Computed values

Crystal & Symmetry & Case & Functional & Remark & Mean electron effective mass [electron masses] \\
\hline
In$_2$KCsF$_6$ & R3 & under biaxial strain of +0.8% in the (10$\bar{1}$0) plane & GGA-PBEsol & doubtful & 0.67 \\
Ga$_2$InTeSe$_2$ & - & sheet, uniaxial strain of +1% in the sheet plane, transverse to the shortest primitive vector & LDA & - & 0.15 \\
CuRbC$_2$ & P4$_2$/mmc & - & r²SCAN & - & 0.43 \\
Ga4Al3InAs6Sb2 & Cm & - & r²SCAN & - & 0.08 \\
HfSi$_3$C$_4$ & Amm2 & - & MN15-L & - & 0.41 \\
TaRb$_3$S$_4$ & I$\bar{4}$3m & in the Rb$_3$TaSe$_4$ lattice & GGA-PBEsol & - & 0.91 \\
Li$_4$HF$_3$ & Pm$\bar{3}$m & +1.5% uniaxial strain parallel to [111] & HSE & doubtful: the differences between the cells may be largely numerical noise or rounding & 1.20 \\
tetragonal strontium tungstate & - & strained +4.5% in shear between [001] and [100] & rMGGAC & - & 3.35 \\
Cd$_2$Li$_2$RbCsTe$_4$ & C222 & - & LDA & - & 0.15 \\
CaSnO3 & R-3 & +2.25% shear strain between [0001] and [1-100] & GLLB-SC & - & 0.45 \\
Rh$_3$CoP$_4$S$_4$ & R3 & - & TASK & - & 0.65 \\
Ga$_2$Y$_2$Sc$_3$N$_7$ & R3m & under biaxial strain of -2.4% in the (0001) plane & EV93 & - & 0.35 \\
InSc$_4$YN$_6$ & P2/m & in the YSc$_4$GaN$_6$ lattice & GGA-PBEsol & - & 0.21 \\
indium selenide bromide (InSeBr) & P3m1 & - & optB88-vdW & - & 0.18 \\
GaYN$_2$ & P$\bar{3}$m1 & - & r²SCAN & - & 0.28 \\
PbLa$_2$I$_2$ & R$\bar{3}$m & +1% (001) biaxial strain, out-of-plane dimension fixed & rev-vdW-DF2 & - & 0.36 \\
Zn$_4$Pb$_2$SSe$_5$ & P3m1 & - & GGA-PBEsol & - & 1.00 \\
C6H2B2Cl2S4 & P-1 & at 2 GPa & optB88-vdW & doubtful & 3.38 \\
SnZn$_2$SiO$_6$ & R3 & in the Zn$_2$SnGeO$_6$ lattice & TASK & - & 0.29 \\
SiS2-type beryllium bromide & - & - & r2SCAN+D3(BJ) & - & 0.55 \\
HfLiNO & Pmmn & - & r²SCAN & - & 0.60 \\
As$_4$Se$_2$S$_3$ & C2/c & -1.2% uniaxial strain parallel to [100] & r2SCAN+rVV10 & - & 0.54 \\
AgCd2InS4 & I-42m & - & GGA-PBEsol & - & 0.09 \\
C$_7$H$_8$N$_4$Te & P2$_1$ & - & r2SCAN+rVV10 & doubtful & 4.42 \\
C$_2$HgN$_2$ & I$\bar{4}$2d & - & r2SCAN+D3(BJ) & - & 1.24 \\
hexabromodisilane (SiBr$_3$) & R$\bar{3}$ & - & mTASK & - & 2.48 \\
lithium oxide (Li$_2$O) & Pnma & +0.75% uniaxial strain parallel to [001] & HSE & doubtful: the differences between the cells may be largely numerical noise or rounding & 0.77 \\
Ag2CdSiS2Se2 & C2 & +1.6% biaxial strain in the (001) plane, other dimensions held & mBJ & - & 0.25 \\
Sn$_2$CaSe$_3$ & Immm & - & SCAN & - & 0.17 \\
SrPbHf2O6 & Imm2 & - & r2SCAN+rVV10 & - & 0.47 \\
silver tantalate (AgTaO$_3$) & Pm$\bar{3}$m & in the KTaO$_3$ lattice & LDA & - & 0.32 \\
C$_6$H$_{18}$Cl$_4$P$_2$Si & P2$_1$/c & pressure: 0.5 GPa & rVV10 & doubtful & 2.52 \\